{"formula": "CB4Cl6O", "sg": "No. 160", "xc": "HSE06 hybrid DFT", "calculated E_gap [eV]": 5.31}